B2Ba2MnO6 in C2/m (alternating spin-up and spin-down (001) planes) was studied in DD-RSH-CAM, where its calculated energy gap equals 7.1 eV.